{"formula": "Mn5Ni5H", "sg": "C2/m", "xc": "r²SCAN", "calculated density [g/cc]": 7.45, "energy relative to competing phases [meV/atom]": 21, "cohesive energy [eV atom⁻¹]": 4.04, "N(EF) [per eV per atom]": 0.39}
{"formula": "MnPtF6", "sg": "R-3", "xc": "HSE", "computed smallest direct gap [eV]": 3.05}
{"formula": "BaCdS2", "sg": "P3121", "xc": "HSEsol", "computed smallest direct gap [eV]": 3.14, "calculated density [g/cc]": 4.34, "energy relative to competing phases [meV/atom]": 105}
{"formula": "RbBeB3O6", "sg": "P1", "xc": "r2SCAN+rVV10", "magnetic moment per atom [μB per atom]": 0.00}